Calculated properties

a photovoltaic cell's simulation (drift-diffusion, with HSE06's gap and AMSET on r²SCAN's bands) run on Cd2SbAs2Cl (space group C2/c) finished: cell efficiency in sunlight = 10.74 %, fill factor in sunlight = 82 %, short-circuit current per watt in sunlight = 124 mA/W, open-circuit voltage in sunlight = 1.05 V
a photovoltaic cell's simulation (drift-diffusion, with HSE06's gap and AMSET on r²SCAN's bands) run on Ba2OBr2 (space group Ibam) finished: cell efficiency in sunlight = 0 %
a photovoltaic cell's simulation (drift-diffusion, with HSE06's gap and AMSET on r²SCAN's bands) run on CaSb2Te4 (space group R-3m) finished: cell efficiency in sunlight = 1.23 %, fill factor in sunlight = 35 %, short-circuit current per watt in sunlight = 502 mA/W, open-circuit voltage in sunlight = 0.07 V